First-principles data

| crystal | symmetry | theory | remark | formation energy referenced to the Fm-3m phases of CdSe and SnSe [meV/atom] |
|---|---|---|---|---|
| CdSn₃Se₄ | Pm-3m | DFT-HSE06 | doubtful: it includes the strain energy of another functional's geometry | 15.25 |